Crystal; Space group; Case; Functional; Remark; Result
amorphous oxide with a metal composition of In:Ga:Zn = 1:1:4; -; O atom (neighbours Zn at 1.97 Å (which has 4 O), Zn at 1.98 Å (5 O), In at 2.10 Å (6 O), In at 2.27 Å (5 O)), quenched structure 6, no defects, broadening of 1 eV, energy axis shifted so the ZnO peak matches experiment; r2SCAN with half a core hole; "such values missed their lab check; a learned potential made the glass"; "onset of the O K-edge absorption (where the cross-section reaches 0.25 Mb) 531.35 eV; centroid of the O K-edge absorption (over 528 to 548 eV) 538.81 eV; peak energy of the O K-edge absorption (1st of 3 peaks) 532.9 eV; peak energy of the O K-edge absorption (2nd of 3 peaks) 537.5 eV; peak energy of the O K-edge absorption (3rd of 3 peaks) 539.1 eV"
clean Si(001)-2×1; -; "band of the torsion of SiH2 bonded to Si (mixed with the rock of SiH2 bonded to Ge and Si; Ge-Si stretch of SiH2 bonded to Ge and Si; the higher in wavenumber of 2 such; one mode per cell) at the reacting site after the step Si2H6(g) → Si2H5* + H* (at the two atoms of one dimer (bare Si and bare Ge)), 2.4 nm² cell"; r2SCAN+rVV10; "not checked against measurements; the product may have lower forms"; infrared intensity (per cell, field normal to the surface) 1.3 km/mol
the reaction TiI4* + SiI3* → TiI3* + SiI4* on Si/Ti-terminated C54-TiSi2(131) (axes a < b < c); -; -; harmonic transition-state theory on optB88-vdW//rev-vdW-DF2; "the same calculation in rev-vdW-DF2 missed its lab check on barriers; only an estimate, as no saddle converged; a reactant or product has no intact minimum"; "log10 of the forward rate constant in s⁻¹ (200 °C, per site at unit coverages) 0.9; log10 of the forward rate constant in s⁻¹ (300 °C, per site at unit coverages) 2.9; log10 of the forward rate constant in s⁻¹ (400 °C, per site at unit coverages) 4.4"
monoclinic ZrO2; P21/c; Ba on Zr's site, net spin 1 μB at charge -1 and 0 μB at charge -2; HSE06 + one-dimensional multiphonon theory; "one charge is never the lowest (negative U); such values missed their lab check badly, and real capture can be far faster"; "direct multiphonon capture cross-section at 300 K (electron capture at charge -1) 1.2e-23 cm²; direct multiphonon capture cross-section at 450 K (electron capture at charge -1) 9.4e-22 cm²; direct multiphonon capture coefficient at 300 K (electron capture at charge -1) 8.2e-17 cm³/s; activation energy of the capture cross-section near 300 K (electron capture at charge -1) 0.27 eV"
amorphous Al2O3 with 7.2 OH per nm²; -; "Ru atom (in a molecule with no bond to the surface; bonded to 10 C) of intact adsorbed (2,4-dimethylpentadienyl)(ethylcyclopentadienyl)ruthenium, coverage 0.90 per nm²"; HSE06 ΔSCF on r2SCAN+rVV10 geometries; "not checked against measurements; one small patch, and a learned potential made the glass; the surface is metastable, as it has a lower form; less sure for a transition metal in a compound"; core-level Ru 3d5/2 binding-energy shift (relative to Ru bonded to 10 C in gaseous Ru(EtCp)(dmpd)) -0.19 eV
a 6-layer stack of BN in Ab Bc Ab Bc Ca Bc stacking; -; sites lettered from the bottom, anions in capitals; optB86b-vdW; not checked against measurements; "lattice constant (fixed at the lone layer's) 2.510 Å; electrostatic potential step (vacuum above minus below) 146.4 mV; out-of-plane 2D polarization (positive upward) 1.296 pC/m"
O vacancy with added Cl near the amorphous HfO₂/amorphous InGaZnO₄ interface; -; z = 5.7 Å into amorphous HfO₂, with z = 0 at interface 1; DFT (r2SCAN); "one site in one model; a lower structure may be missing; includes a wider rearrangement of the stack; not checked against measurements"; "binding energy (positive if bound) relative to a free Cl atom (Fermi level at mid-gap of amorphous InGaZnO4) 1.38 eV; binding energy (positive if bound) relative to a free Cl atom (Fermi level at the CBM of amorphous InGaZnO4) 2.14 eV"
hydroxylated wurtzite ZnO(0001) with a bridging OH density of 5.6 × 10¹⁴ cm⁻²; -; C atom (bonded to 2 H, C and S) of intact adsorbed EtSH, at a coverage of 0.92/nm²; PBEsol ΔSCF on r2SCAN+rVV10 geometries; "its lab check passed, but had no case like this; the slab has an unscreened polarization field; the slab's own field lowers the top's lines by roughly 0.2 eV against the substrate's; at best metastable, as a reacted form is lower; a bond of the surface opens"; core-level C 1s binding energy (from the vacuum level of the adsorbate-free surface, calibrated to one measured line) 289.36 eV
(100) facet of HfF₄; -; reaction Hf(tfac)* + F* + Htfac(g) → Hf(tfac)2* + HF(g) (tfac = trifluoroacetylacetonate) at a top Hf atom (originally bonded to 6 F), surface unit cell of 1.52 nm²; rev-vdW-DF2//r2SCAN+rVV10; "not checked against measurements; a state may be metastable"; reaction energy of the ligand's uptake 0.13 eV
bare GaN(10-10) following fluorine adsorption, 8.1 × 10¹⁴ cm⁻² F added; -; reaction F(g) → F(surface), surface unit cell of 0.99 nm²; HSE06//r2SCAN+rVV10; "not checked against measurements; a rebuilt layer, which a real surface needn't reach"; mean reaction energy (from zero up to this coverage) -4.21 eV
dissociation of adsorbed CH₃CH₂I into adsorbed CH₃CHI and H on Cl-precovered Rh(111) (6.0 Cl atoms per nm²); -; 1.01 nm² surface supercell; rev-vdW-DF2; not checked against measurements; reaction energy (each species adsorbed separately) 0.30 eV
cyclo[CH₂CH₂CH₂CH₂CH₂CH₂CHCH](ads) → cyclo[CH₂CH₂CH₂CHCH₂CH₂CHCH](ads) + H(ads) on Al/Cu-terminated CuAl(001) (η2 phase, axes b < c < a); -; -; optB88-vdW//rev-vdW-DF2; not checked against measurements; reaction energy (each species adsorbed separately) 0.36 eV
hafnon (hafnium(IV) silicate); -; vanadium substituting for hafnium, charge -2, spin 3/2, about C2v symmetry, nucleus: Si with 4 O at 1.60 to 1.64 Å, 3.49 Å from the atom with the most spin, mean of 2 alike; hybrid DFT (HSE06); the isotropic part lacks core polarization; "principal ²⁹Si hyperfine value (smallest in size) -1.01 MHz; principal ²⁹Si hyperfine value (middle in size) -1.32 MHz; principal ²⁹Si hyperfine value (largest in size) -2.27 MHz"
bare RuAl(110); -; "surface Ru atom (bonded to 6 Al and 4 Ru, and to Ru of the adsorbate; 0.1 Å above the adsorbate-free surface's top heavy atom; Ru-Al 2.53 to 2.63 Å, Ru-Ru 2.98 to 3.10 Å, Ru-adsorbate Ru 3.02 Å) beside intact adsorbed (benzene)(1,3-cyclohexadiene)ruthenium, coverage 1.00 per nm²"; PBEsol ΔSCF on r2SCAN+rVV10 geometries; "its lab check passed, but had no case like this; partly dissociated, with a bond stretched by over 18%; at best metastable, as a reacted form is lower"; core-level Ru 3d5/2 binding-energy shift (relative to the substrate's own line) 0.00 eV
aqueous conversion of [Zr(C9H6NO)(OH)(H2O)4]²⁺ (capped trigonal prismatic, singlet, ligand bound by 1 phenolic O and 1 ring N) to [Zr(C9H7NO)(OH)2(H2O)5]²⁺ (dodecahedral, singlet, ligand bound by 1 phenolic O, protonated at ring N); -; "balanced by liquid water; ligand, in any protonation state: 8-hydroxyquinolinate"; ωB97M-V/SMD//B3LYP-D4 with 12 explicit outer waters and a learned potential's vibrations; "not checked against measurements; unsure by about 10 kJ/mol"; standard Gibbs energy change at 25 °C 21.0 kJ/mol
amorphous indium gallium oxide with an atomic In:Ga ratio of 2:1; -; "In atom (neighbours O at 2.05, 2.13, 2.18, 2.25, 2.25 and 2.31 Å; nearest metal In at 2.94 Å; 6.07 Å from the defect) at an O vacancy holding one H (charge 0; as H on metal; the missing O was bonded to 2 In and 2 Ga; nearest metals In at 1.8 Å, Ga at 2.1 Å, In at 2.5 Å, Ga at 2.9 Å and In at 3.0 Å)"; LAK on r2SCAN geometries; "not checked against measurements; a learned potential made the glass; it may ionize in a larger cell; the isotropic part lacks core polarization; this form is never the stable one in HSE06"; "isotropic ¹¹⁵In hyperfine coupling 76.2 MHz; principal ¹¹⁵In hyperfine value (smallest in size) 74.9 MHz; principal ¹¹⁵In hyperfine value (middle in size) 75.2 MHz; principal ¹¹⁵In hyperfine value (largest in size) 78.5 MHz"
β-Si₃N₄(0001) surface with 6.0 Si-H and 6.0 NH groups per nm²; -; etch step (*N)2(*NH)SiH + HF(g) → (*N)2(*NH)SiF + H2(g) (HF replacing H), 1.50 nm² supercell; HSE06-D3(BJ)//r2SCAN+rVV10 with a ωB97M-V cluster correction; not checked against measurements; "adsorption energy before reaction (negative if bound) -0.46 eV; reaction energy (from the separated reactants to the separated products) -1.52 eV; reaction energy (from the separated reactants to the adsorbed products, before desorption) -1.60 eV; desorption energy of the gaseous product 0.08 eV"
amorphous gallium zinc oxide with an atomic Ga:Zn ratio of 2:1; -; "O atom (neighbours Ga at 1.79 Å (which has 4 O), Ga at 1.82 Å (4 O), Zn at 2.10 Å (5 O); 3.01 Å from the defect) at an O vacancy (charge +2; the missing O was bonded to 3 Ga; nearest metals Ga at 2.0 Å, Ga at 2.5 Å, Ga at 3.1 Å, Ga at 3.5 Å and Ga at 3.5 Å)"; r2SCAN ΔSCF; "not checked against measurements; a learned potential made the glass; without the cell's charged background, about 0.2 eV higher per unit of positive charge"; core-level O 1s binding-energy shift (relative to its element's mean in the defect-free film) -0.14 eV
amorphous indium zinc oxide with an atomic In:Zn ratio of 1:5; -; "Zn atom (bonded to 4 O; 3.73 Å from the defect) at an O vacancy holding two H (charge +2; as one H on metal and a hydroxyl; the missing O was bonded to 2 In and 2 Zn; nearest metals Zn at 1.9 Å, Zn at 1.9 Å, In at 2.6 Å, In at 2.9 Å and Zn at 3.3 Å)"; LAK on r2SCAN geometries; "such values missed their lab check; a learned potential made the glass"; quadrupole coupling C_Q of ⁶⁷Zn 38.0 MHz
Sb4 cluster on Cu(100); -; most stable configuration found, no reaction with the surface; DFT-PBEsol; the same calculation in r2SCAN+rVV10 missed its lab check; "binding energy per atom against isolated adatoms (positive if bound) 0.06 eV; energy to detach one atom as an isolated adatom 0.12 eV; binding energy per atom against free atoms (positive if bound) 4.08 eV; energy to split into adsorbed clusters of 2 and 2 atoms -0.11 eV"
orthorhombic Sb2Se3; Pnma; Pb on Sb's site, on the 4c site with 6 Se neighbours at a mean 2.95 Å; r2SCAN+rVV10 with HSE06 band edges; this method missed its lab check; "highest stable charge 1 e; lowest stable charge -1 e"
lateral Hf diffusion within the coincidence-lattice interface of Cu(111) on Ti-terminated TiN(111); -; 4:3 coincidence cell, rotation angle 30°, TiN strained by -2.4% and -2.4%; RPBE; "the same calculation in r2SCAN missed its lab check; an idealized interface; may depend on the cell's width"; "activation energy in the easiest direction minus the bulk's -0.34 eV; activation energy in the easiest direction minus the bulk's, plus the segregation energy -0.47 eV"
monoclinic HfO2; P21/c; Si on Hf's site next to W on Hf's site, net spin 1 μB at charge +3 and 0 μB at charge +2; DFT (r2SCAN); "the same atoms are lower as another defect; one charge would lose its carrier to a band; such values missed their lab check"; "effective phonon energy (charge +3, along the +3/+2 configuration coordinate) 24 meV; relaxation energy (charge +2, from the geometry of charge +3) 1.19 eV; Huang Rhys factor (charge +2, from the geometry of charge +3) 34; effective phonon energy (charge +2, along the +3/+2 configuration coordinate) 30 meV; emission width at 0 K (electron capture at charge +3) 0.55 eV"
amorphous gallium zinc oxide with an atomic Ga:Zn ratio of 1:1; -; Ga atom (bonded to 4 O at 1.79 to 1.93 Å), pristine, quenched model 3; r2SCAN with semicore states; "such values missed their lab check; a learned potential made the glass"; quadrupole coupling C_Q of ⁷¹Ga 27.2 MHz